Calculated properties

Crystal & Space group & Functional & V/N [Å³/atom] \\
\hline
PtSrGeSi$_2$ & Fmm2, orthorhombic & HSE06 hybrid DFT & 19 \\